First-principles data

We ran r²SCAN+SOC on titanium manganese gallium carbide (TiMn2GaC2) (P63/mmc) and found that its magneto-crystalline anisotropy energy density K_MCA is -0.086 MJ/m³ and its magnetic anisotropy energy (MAE) is -0.018 meV per magnetic atom.